As measured, HfPd2Al (Fm-3m) has a = 6.37 Å (L2_1, polycrystal, powder XRD Rietveld). DFT-r2SCAN predicts that Heusler HfPd2Al (space group Fm-3m) has a lattice constant a of 6.379 Å, a density of 10.71 g cm⁻³, an average nearest-neighbor distance of 2.762 Å and a min. internuclear distance of 2.762 Å.

DFT-r2SCAN gives aluminum replacing zinc (AlZn) (site 2 of 2) in CdHg$_{2}$Te$_{5}$Zn$_{2}$ (space group No. 1) (1 in 6) (remark: doubtful: the k-mesh, or the interpolation on it, may be too coarse) a lattice constant a of 4.537 Å and a unit cell dimension b of 4.579 Å.

DFT-r2SCAN gives Bi substituting for Ti in LiNbO3-type ZnTiO3 (space group R3c) (1 in 8) a lattice constant a of 5.136 Å, a cell length c of 13.92 Å, an avg. dopant–NN distance (3 neighbors) of 2.141 Å and a relative change in mean atomic volume of 3.340 %.

DFT-r2SCAN gives palladium replacing copper (PdCu) in B$_{2}$Cu$_{2}$S$_{3}$Se (space group No. 5) (1 in 8) a lattice constant a of 10.39 Å, a unit cell dimension b of 5.040 Å, a cell length c of 5.186 Å, an avg. dopant–NN distance (4 neighbors) of 2.377 Å and a relative change in mean atomic volume of 0.983 %.

r2SCAN+D3(BJ) predicts that bromine replacing sulfur (BrS) (site 2 of 3) in Nb$_{2}$PdS$_{6}$ (space group No. 12) (1 in 18) has a lattice constant a of 11.96 Å, a unit cell dimension b of 3.292 Å, a cell length c of 10.06 Å, an avg. dopant–NN distance (3 neighbors) of 2.637 Å and a relative change in mean atomic volume of 2.065 %.

DFT-r2SCAN predicts that GaMg$_{3}$Sn$_{4}$Sr$_{2}$ (space group No. 115) has a lattice constant a of 4.851 Å and a cell length c of 11.74 Å.

DFT-r2SCAN predicts that W substituting for Mo in Ti4MoC4N (space group R-3m) (1 in 4) has a lattice constant a of 3.046 Å, a cell length c of 37.42 Å, an avg. dopant–NN distance (6 neighbors) of 2.156 Å and a relative change in mean atomic volume of 0.031 %.

DFT-r2SCAN predicts that AlPtY$_{4}$Zn$_{2}$ (space group No. 166) has a lattice constant a of 5.025 Å, a cell length c of 24.54 Å, a density of 6.576 g cm⁻³, an average nearest-neighbor distance of 3.002 Å and a min. internuclear distance of 2.943 Å.

DFT-r2SCAN predicts that Al$_{2}$Cu$_{4}$TiZn (space group No. 123) has a lattice constant a of 4.009 Å and a cell length c of 6.545 Å.

DFT-r2SCAN gives ruthenium replacing iridium (RuIr) in IrMgZn$_{2}$ (space group No. 139) (1 in 9) a lattice constant a of 3.796 Å, a cell length c of 7.934 Å, an avg. dopant–NN distance (12 neighbors) of 2.726 Å and a relative change in mean atomic volume of -0.075 %.

DFT-r2SCAN gives Ag$_{3}$Cs$_{3}$P$_{2}$ (space group No. 166) a lattice constant a of 6.398 Å and a cell length c of 21.57 Å.

DFT-r2SCAN gives Mg substituting for Si in Co3Si (space group P63/mmc) (1 in 6) a lattice constant a of 4.937 Å, a cell length c of 4.100 Å, an avg. dopant–NN distance (12 neighbors) of 2.542 Å and a relative change in mean atomic volume of 6.793 %.

r2SCAN+D3(BJ) gives P substituting for S (site 2 of 3) in Ge2S3Se (space group Cm) (8.33% P) a lattice constant a of 10.72 Å, a unit cell dimension b of 5.931 Å, a cell length c of 5.871 Å, an avg. dopant–NN distance (2 neighbors) of 2.325 Å and a relative change in mean atomic volume of -0.940 %.

DFT-r2SCAN predicts that Ta substituting for Ca in Ca2Pd3Ga (space group R-3m) (12.5% Ta) has a lattice constant a of 5.578 Å, a cell length c of 12.28 Å, an avg. dopant–NN distance (16 neighbors) of 3.142 Å and a relative change in mean atomic volume of -1.916 %.

r2SCAN+D3(BJ) gives HfSe$_{2}$TaTe$_{2}$ (space group No. 2) a lattice constant a of 3.708 Å, a unit cell dimension b of 6.440 Å and a cell length c of 13.62 Å.

DFT-r2SCAN predicts that manganese replacing molybdenum (MnMo) in AlCoMoTi (space group No. 216) (1 in 8) has a lattice constant a of 6.122 Å, an avg. dopant–NN distance (8 neighbors) of 2.638 Å and a relative change in mean atomic volume of -0.696 %.